Computed values

RPBE on rescaled r2SCAN geometries gives decohesion at a (111) layer of aluminum atoms substituting for cobalt in cubic CoSi2 (space group Fm-3m) (C1 fluorite type, Al density 2.05 nm⁻² (1/4 planar primitive cells), cell kept neutral, split between atomic planes 1.53 Å apart, Si as the outermost layer on each side) (remark: not checked against measurements) a change in the rigid work of separation per Al atom (from the pure crystal's) of -0.59 eV, a peak traction (in rigid separation, estimated at r2SCAN's peak opening) of 24.7 GPa and a relative change in the peak traction (from the pure crystal's, estimated at r2SCAN's peak opening) of -2.0 %.
DFT-r2SCAN predicts that decohesion at a (111) layer of aluminum atoms substituting for iridium in cubic Ir (space group Fm-3m) (3.91 Al atoms/nm² (1 per 4 primitive surface cells), charge-neutral supercell, cleaved between atomic layers 2.22 Å apart) (remark: not checked against measurements) has a change in the rigid work of separation per Al atom (from the pure crystal's) of 0.00 eV, a peak traction (in rigid separation) of 41.4 GPa and a relative change in the peak traction (from the pure crystal's) of -2.4 %.